DFT results

Compound	Symmetry	Case	Functional	Substitution energy [eV]
LiBa5Nb4O15	R-3m	N substituting for O (site 1 of 3), 1 in 15	r²SCAN+D3(BJ)	2.87